Calculated properties

| formula | space group | case | method | remark | result |
|---|---|---|---|---|---|
| ordered In₀.₂₅Al₀.₇₅P | P4̄3m | Ta in an interstitial position, ordered alloy | r²SCAN with HSE06 band edges | a lower state may be missing; spin-orbit coupling matters here, and is left out; less sure for a partly filled d or f shell; a charge may not be stable; an unsure finite-size correction; the host's gap may be too narrow | (+4/+2) charge transition level above the VBM 0.23 eV; (+4/+2) charge transition level below the CBM 2.18 eV |
| alpha-Al2O3 | R-3c | Y on Al's site next to Y on Al's site, in its lowest form at each charge | r2SCAN | not checked against measurements | (+1/0) charge transition level above the VBM 0.09 eV; pressure coefficient of ε(+1/0) − E_V 0 meV/GPa; pressure derivative of the (+1/0) level depth below the conduction-band minimum 49 meV/GPa |
| c-Si | - | complex formed by substitutional Zn and substitutional Al, overall spin moment 1 μB when the defect charge is 0, 0 μB when it is -1 | HSE06 | - | (0/-1) charge transition level above the VBM 0.19 eV; (0/-1) charge transition level below the CBM 0.94 eV |
| cubic La2O3 | Ia-3 | As on La's site, on the 8a site with 6 O neighbours at a mean 2.45 Å | G0W0 from r²SCAN + r²SCAN relaxation energies | r2SCAN misplaces the host's 4f levels; the host's gap may be too narrow; not converged with the cell's size; not checked against measurements | (+2/0) charge transition level above the VBM 2.07 eV |
| ordered Mg₀.₂₅Zn₀.₇₅Se | P4̄3m | Cr-for-Zn substitution, ordered alloy | r²SCAN with HSE06 band edges | less sure for a partly filled d or f shell; a charge may not be stable; the host's gap may be too narrow; this method missed its lab check | (+2/+1) charge transition level above the VBM 0.10 eV; (+2/+1) charge transition level below the CBM 2.53 eV |
| ordered Hf₀.₅Zr₀.₅O₂ | Pc | complex formed by a Sc-for-Hf substitution and a Sc-for-Hf substitution, ordered alloy, lowest-energy configuration for each charge state | r2SCAN | the pair may not be bound; not checked against measurements | (0/-2) charge transition level above the VBM 0.49 eV; pressure coefficient of ε(0/-2) − E_V -5 meV/GPa; pressure derivative of the (0/-2) level depth below the conduction-band minimum 18 meV/GPa |
| c-In₂O₃ | - | As-for-O substitution, spin state with total moment 0 μB for defect charge +5 and 1 μB for defect charge +4, metastable form of the defect at charge +5 | DD-r²SCAN | it has rearranged away from the named sites; one charge is never the lowest (negative U); an unsure charge correction | (+5/+4) charge transition level above the VBM 2.01 eV; (+5/+4) charge transition level below the CBM 1.51 eV |
| ordered Ga₀.₇₅Al₀.₂₅P | P4̄3m | Pd-for-Ga substitution, ordered alloy | HSE06 | less sure for a partly filled d or f shell; a charge may not be stable | (-2/-3) charge transition level above the VBM 2.20 eV; (-2/-3) charge transition level below the CBM 0.09 eV |
| ferroelectric orthorhombic ZrO₂ | - | Li-for-Zr substitution | r²SCAN with HSE06 band edges | a charge may not be stable; the host's gap may be too narrow; the carriers probably lie mostly on the host's atoms | (+2/+1) charge transition level above the VBM 0.91 eV; (+2/+1) charge transition level below the CBM 4.59 eV; (+1/0) charge transition level above the VBM 1.07 eV |
| wurtzite BeO | - | P-for-Be substitution | HSE06 | an unsure finite-size correction; the host's gap may be too narrow | (-3/-5) charge transition level above the VBM 8.65 eV; (-3/-5) charge transition level below the CBM 0.92 eV |
| antiferroelectric PbZrO₃ | - | Zn-for-Pb substitution, 4-fold oxygen-coordinated 4g site, mean bond distance 2.50 Å | HSE06 | the host's gap is unsure | (+2/0) charge transition level above the VBM 0.43 eV; (+2/0) charge transition level below the CBM 3.50 eV; (0/-2) charge transition level above the VBM 3.20 eV; (0/-2) charge transition level below the CBM 0.72 eV |
| tetragonal HfO₂ | - | Ir-for-Hf substitution | HSE06 | spin-orbit coupling matters here, and is left out; less sure for a partly filled d or f shell; the host's gap may be too narrow | (+2/+1) charge transition level above the VBM 1.63 eV; (+2/+1) charge transition level below the CBM 4.71 eV; (+1/0) charge transition level above the VBM 2.17 eV; (+1/0) charge transition level below the CBM 4.16 eV; (0/-1) charge transition level above the VBM 3.18 eV; (0/-1) charge transition level below the CBM 3.16 eV |
| zinc-blende GaAs | F4̄3m | complex formed by a C-for-As substitution and an As antisite on the Ga site, most stable geometry for each charge state | DD-r²SCAN | - | (+1/0) charge transition level above the VBM 0.65 eV; pressure coefficient of ε(+1/0) − E_V 22 meV/GPa; pressure derivative of the (+1/0) level depth below the conduction-band minimum 92 meV/GPa |
| α-quartz SiO₂ | - | complex formed by H in an interstitial position and a missing Si atom, most stable geometry for each charge state | r2SCAN | not checked against measurements | (+1/0) charge transition level above the VBM 1.57 eV |
| Ru_i in amorphous ZrSiO₄ | - | ground-state site in each structural model, averaged over models | HSE06 on r²SCAN geometries | not checked against measurements; a learned potential made the glass | (+4/+3) charge transition level above the VBM 1.33 eV; (+3/+2) charge transition level above the VBM 2.25 eV; (+2/+1) charge transition level above the VBM 3.03 eV; (+1/0) charge transition level above the VBM 3.71 eV; (0/-1) charge transition level above the VBM 4.44 eV |
| wurtzite AlN | P6₃mc | Cl-for-N substitution, overall spin moment 0 μB when the defect charge is 0, 1 μB when it is -1 | HISS | this method missed its lab check | (0/-1) charge transition level above the VBM 5.93 eV; (0/-1) charge transition level below the CBM 0.69 eV |
| h-BN | P63/mmc | vacancy of B, net spin 1 μB at charge -2 and 0 μB at charge -3, in a metastable form at charge -2 | HISS | an unsure charge correction; this method missed its lab check | (-2/-3) charge transition level above the VBM 4.82 eV; (-2/-3) charge transition level below the CBM 1.44 eV |
| ordered GeSe₀.₂₅S₀.₇₅ | P1̄ | Ni-for-Ge substitution, atomically ordered alloy, substitution at the 2i Wyckoff site, 3 neighbouring S atoms, average site–S distance 2.44 Å | G0W0 from r²SCAN + r²SCAN+rVV10 relaxation energies | less sure for a partly filled d or f shell; not converged with the cell's size; not checked against measurements | (-1/-2) charge transition level above the VBM 1.46 eV |
| Ni/β-antimonene (adatom on a free-standing monolayer) | - | - | dielectric-dependent range-separated hybrid r²SCAN | such values missed their lab check | (0/-1) charge transition level above the VBM 2.35 eV; (0/-1) charge transition level below the CBM 0.17 eV; absolute (0/-1) transition level (vacuum level = 0) -3.28 eV |
| CuAu-type In₀.₅Ga₀.₅As | - | complex formed by a missing In atom and a S-for-As substitution, ordered alloy, lowest-energy configuration for each charge state | DD-r²SCAN | not checked against measurements | (-1/-2) charge transition level above the VBM 0.49 eV; pressure coefficient of ε(-1/-2) − E_V 6 meV/GPa; pressure derivative of the (-1/-2) level depth below the conduction-band minimum 93 meV/GPa |
| Ir_i in amorphous Nb₂O₅ | - | ground-state site in each structural model, averaged over models | HSE06 on r²SCAN geometries | not checked against measurements; a learned potential made the glass; a charge between them is left out, as it didn't stay on the guest | (+1/-1) charge transition level above the VBM 3.51 eV |
| MgAl₂O₄ spinel | - | P-for-O substitution | HSE06 | the host's gap may be too narrow; not checked against measurements | (+3/+1) charge transition level above the VBM 2.73 eV; (+3/+1) charge transition level below the CBM 4.45 eV; (+1/0) charge transition level above the VBM 3.24 eV; (+1/0) charge transition level below the CBM 3.94 eV; (0/-1) charge transition level above the VBM 3.95 eV; (0/-1) charge transition level below the CBM 3.23 eV |
| isolated Ni adatom on 2% biaxially compressed free-standing monolayer 2H-MoS₂ | - | - | rev-vdW-DF2 | such values missed their lab check | (+1/0) charge transition level above the VBM -0.24 eV; (+1/0) charge transition level below the CBM 2.05 eV; absolute (+1/0) transition level (vacuum level = 0) -6.30 eV |
| orthorhombic GeSe | - | Nb-for-Ge substitution | DD-RSH-CAM | less sure for a partly filled d or f shell | (+1/0) charge transition level above the VBM 0.46 eV; (+1/0) charge transition level below the CBM 0.85 eV |
| rutile GeO₂ | - | Tc-for-Ge substitution, overall spin moment 1 μB when the defect charge is +2, 2 μB when it is +1 | HSE06 | - | (+2/+1) charge transition level above the VBM 0.57 eV; (+2/+1) charge transition level below the CBM 3.20 eV |
| β-Ga₂O₃ | C2/m | complex formed by a Zn-for-Ga substitution and a Ti-for-Ga substitution, most stable geometry for each charge state | DD-r²SCAN | its two charges lie on unlike sites or axes; not checked against measurements | (0/-1) charge transition level above the VBM 4.65 eV; pressure coefficient of ε(0/-1) − E_V 11 meV/GPa; pressure derivative of the (0/-1) level depth below the conduction-band minimum 34 meV/GPa |
| C | Fd3̄m | complex formed by interstitial C and substitutional Sn, most stable geometry for each charge state | r2SCAN | depends on the cell's size; the spin is unsure | (0/-1) charge transition level above the VBM 2.60 eV; pressure coefficient of ε(0/-1) − E_V 2 meV/GPa; pressure derivative of the (0/-1) level depth below the conduction-band minimum 3 meV/GPa |
| tetragonal SrTiO₃ | - | missing Ti atom, spin state with total moment 1 μB for defect charge -1 and 0 μB for defect charge -2, metastable form of the defect at charge -1 | r2SCAN | one charge is never the lowest (negative U); one charge would lose its carrier to a band; depends on the cell's size; the host itself traps this carrier about as well; may include a distortion of the host itself; this method missed its lab check | (-1/-2) charge transition level above the VBM -0.12 eV; (-1/-2) charge transition level below the CBM 2.42 eV |
| rhombohedral Bi2Se3 | R-3m | Hf on Bi's site | HSE06 + a hydrogenic model with r²SCAN's band mass | spin-orbit coupling matters here, and is left out; less sure for a partly filled d or f shell; this method missed its lab check | (+1/0) charge transition level above the VBM 0.84 eV; (+1/0) charge transition level below the CBM 0.00 eV |
| ferroelectric SrBi₂Ta₂O₉ | - | In-for-Bi substitution | DD-RSH-CAM | a lower state may be missing | (0/-2) charge transition level above the VBM 3.86 eV; (0/-2) charge transition level below the CBM 0.57 eV |
| LiNbO3-type LiTaO₃ | - | Sc-for-Ta substitution | DD-RSH-CAM | less sure for a partly filled d or f shell | (+4/+3) charge transition level above the VBM 1.14 eV; (+4/+3) charge transition level below the CBM 5.40 eV; (+3/+1) charge transition level above the VBM 1.89 eV; (+3/+1) charge transition level below the CBM 4.65 eV |
| CaF2 | Fm-3m | vacancy of F next to a vacancy of F, in its lowest form at each charge | HSE06 | a doubtful electronic state; not checked against measurements | (+1/0) charge transition level above the VBM 7.41 eV; pressure coefficient of ε(+1/0) − E_V 7 meV/GPa; pressure derivative of the (+1/0) level depth below the conduction-band minimum 69 meV/GPa |